DFT results

Compound	Space group	System	Theory	Remark	ΔBE(Hf 4f) vs. defect-free bulk [eV]
monoclinic HfO2	P2_1/c, monoclinic	interstitial hydrogen atom complexed with substitutional strontium on the hafnium site, charge -1, atom: Hf with 7 O at 2.08 to 2.18 Å and 1 H at 2.36 Å, 2.4 Å from the defect	PBEsol ΔSCF on r²SCAN geometries	such values missed their lab check, which had only other elements; the frozen core may make Hf's shifts 10 to 20% too large	-0.01